First-principles data

HSE06-D3(BJ)//r²SCAN+rVV10 gives the reaction H* + H* → H2(g) (recombinative desorption) at the two atoms of one dimer (Si-H and Si-H) on Si0.5Ge0.5(001) 2×1 surface under H coverage (2.46 nm² cell) (remark: not checked against measurements; one random arrangement of the alloy) an overall reaction energy, products separated of 2.13 eV, a pre-desorption reaction energy (to adsorbed products) of 2.06 eV and an energy cost of desorbing the gaseous product from the surface of 0.07 eV.
rev-vdW-DF2 predicts that the reaction MoH* → Mo* + H* on Si-terminated Mo3Si(110) (remark: this method puts whole depositions too far uphill) has a surface reaction energy ΔE, each adsorbate in its own cell of 0.31 eV.
rev-vdW-DF2 predicts that the reaction SiF2I* → SiF2* + I* on Si-terminated C54-TiSi2(111) (remark: not checked against measurements) has a surface reaction energy ΔE, each adsorbate in its own cell of -0.09 eV.
r²SCAN+rVV10//rev-vdW-DF2 gives the reaction Ru(hfac)2(CO)2* → Ru(CF3C(O)CC(CF3)O)(hfac)(CO)2* + H* on Ru(0001) (hfac: hexafluoroacetylacetonate) (remark: this method puts whole depositions too far uphill) a surface reaction energy ΔE, each adsorbate in its own cell of -0.98 eV.
r²SCAN+rVV10 predicts that the reaction Si-O + H2 → Si-H + H-O of one molecule with one Si-O bond in OH-containing amorphous SiO2 (OH/Si molar ratio 1/6, cell composition Si36O75H6) (at one 1.61 Å bond picked as typical, with the attacked Si bonded to 4 O, and the leaving O to 2 Si at an angle of 134° to the bond) (remark: this method missed its lab check on reaction energies; the glass is a bond-switching model) has an overall reaction energy from the free gas molecule and guest-free glass to the product (negative if downhill) of 1.48 eV.
RPBE//r²SCAN+rVV10 predicts that the etch step (*Si)2SiCl2 + Cl2(g) → (*Si)SiCl3 + *SiCl (Cl2 breaking the Si-Si back bond; once the site has reacted with 1 HCl) on Si(111), with one H on each top Si atom (1.15 nm² cell) (remark: not checked against measurements; a ligand bridges two atoms, which the equation doesn't show; other bonds change too) has a product energy with respect to the separated reactants of -0.12 eV.
optB88-vdW//rev-vdW-DF2 gives the surface reaction CH3CCH2_ads → CH3CCH_ads + H_ads on single-crystal Mo(110) (remark: not checked against measurements) a surface reaction energy ΔE, each adsorbate in its own cell of -1.18 eV.
rev-vdW-DF2 predicts that the splitting of adsorbed CHNH into adsorbed HCN and one hydrogen adatom on the nitrogen-terminated (10-11) plane of epsilon-phase TaN (remark: not checked against measurements) has a surface reaction energy ΔE, each adsorbate in its own cell of -0.45 eV.
r²SCAN+rVV10//rev-vdW-DF2 predicts that the elementary step Si3H8* + I* → SiH3SiH2SiH2* + HI* on TiSi(210) with Si termination (b < c < a setting) (remark: not checked against measurements; an adsorbate has partly split) has a surface reaction energy ΔE, each adsorbate in its own cell of 0.83 eV.
optB88-vdW//rev-vdW-DF2 gives the reaction Mo(N(CH3)2)N* → MoN* + N(CH3)2* on Mo/N-terminated β-Mo2N(001) (remark: this method puts whole depositions too far uphill) a surface reaction energy ΔE, each adsorbate in its own cell of 0.75 eV.
HSE06-D3(BJ)//r²SCAN+rVV10 gives the reaction O-H* + HfCp(NMe2)3 → O-Hf(C5H5)(NMe2)2* + HNMe2 (HfCp(NMe2)3 = (cyclopentadienyl)tris(dimethylamido)hafnium) at a full inhibitor layer of butanoic acid (bound by nPrCOOH + OH* → C4H7O2* + H2O; 3.4 per nm²) on amorphous SiO2 with 4.1 OH per nm² (1.45 nm² cell) (remark: not checked against measurements; one patch of a glass that a learned potential made; the separated products may be too high; the slab has a lower form) a ΔE_rxn (separated reactants → separated products) of 0.10 eV.
rev-vdW-DF2//r²SCAN+rVV10 predicts that the reaction HBpin → B(pin)* + H* (HBpin = pinacolborane) on a-Al2O3 (7.2 OH/nm²) (1.11 nm² cell) (remark: not checked against measurements; one patch of a glass that a learned potential made; the product is barely a minimum; the slab has a lower form) has a reaction energy from the separated reactants to the adsorbed products of -0.36 eV.
rev-vdW-DF2//r²SCAN+rVV10 gives the reaction SiH2(g) + H* → SiH3* (insertion in a surface bond) at a surface Ge atom on H-covered Ge(110) (1.36 nm² cell) (remark: not checked against measurements; a structure isn't fully relaxed) an E_rxn (product vs. separated reactants) of -2.79 eV.
RPBE//rev-vdW-DF2 predicts that the step in which adsorbed CH3C(CH3)N and adsorbed O react to give adsorbed CH3C(CH2)N and adsorbed OH on Co(0001) (remark: not checked against measurements) has a surface reaction energy ΔE, each adsorbate in its own cell of 0.48 eV.
r²SCAN+rVV10//rev-vdW-DF2 gives the Ti(HI)(NH)* fragmentation step giving Ti(NH)* + HI* on a TiN(100) slab with an N/Ti mixed termination (remark: this method puts whole depositions too far uphill) a surface reaction energy ΔE, each adsorbate in its own cell of 0.58 eV.
r²SCAN+rVV10 gives the reaction Si-O + HBr → Si-Br + H-O of one molecule with one Si-O bond in amorphous phosphosilicate with a 1:8 phosphorus-to-silicon atom ratio (represented by Si32P4O74) (at one 1.63 Å bond picked for a low product, with the attacked Si bonded to 4 O, and the leaving O to 2 Si at an angle of 137° to the bond) (remark: this method missed its lab check on reaction energies; the glass is a bond-switching model) an overall reaction energy from the free gas molecule and guest-free glass to the product (negative if downhill) of -0.17 eV.